| crystal | space group | functional | remark | result |
|---|---|---|---|---|
| ScMoFeB2 | Cmmm | DFT (r2SCAN) | the magnetic order is undecided | maximum local magnetic moment 1.98 μB; saturation magnetic polarisation Js 0.34 T; absolute DOS spin polarization at EF 18 %; magnetic energy difference ΔE = E_other − EFM (lowest-energy other order) 0.9 meV per magnetic atom |
| CsCuF3 | Pbcn, No. 60 | DFT (r2SCAN) | the magnetic order is undecided | maximum local magnetic moment 0.75 μB; saturation magnetic polarisation Js 0.13 T; magnetic energy difference ΔE = E_other − EFM (lowest-energy other order) 0.0 meV per magnetic atom |
| Zr5As3 | P63/mcm, No. 193 | DFT (r2SCAN) | - | mass per unit volume 7.25 g cm⁻³; E_hull (compound itself excluded from the hull) 82 meV atom⁻¹; atomization energy per atom 5.70 eV atom⁻¹; total density of states (TDOS) at EF 0.84 per eV per atom |
| Li4TeI2 | P-42m, No. 111 | DFT-PBE | - | V/N 40 Å³/atom |
| ErPaO4 | P4/mmm, No. 123 | DFT (r2SCAN) | - | V/N 13 Å³/atom |
| CrSe2 | Pnnm, No. 58 | DFT (r2SCAN) | - | formation energy per atom -0.7 eV atom⁻¹ |
| TiPN3 | C2/c | DFT (r2SCAN) | - | mass per unit volume 4.08 g cm⁻³; E_hull (compound itself excluded from the hull) 76 meV atom⁻¹; atomization energy per atom 5.51 eV atom⁻¹ |
| Ba4MnNbO9 | P2 | r2SCAN+U | - | V/N 16 Å³/atom |
| Ga4B9N9S4 | R-3m, No. 166 | hybrid DFT (HSE06) | - | calculated band gap 2.4 eV |
| Na2GeTeO6 | Fm-3m, No. 225 | DFT (r2SCAN) | - | net magnetic moment μ 0.0 μ_B/atom |
| Cs2CuInBr6 | I4/mmm | HSEsol | - | net magnetic moment μ 0.0 μ_B/atom |
| BaAs2 | Pc, No. 7 | hybrid DFT (HSE06) | - | calculated band gap 0.8 eV |